First-principles data

Compound  Symmetry  Method  Result
intermetallic Co₂RhPt  I4/mmm, tetragonal  r²SCAN  E_f -0.07 eV per atom
InGe₆Te₈  R-3, rhombohedral  r2SCAN+rVV10  atomic volume 30.5 Å³ per atom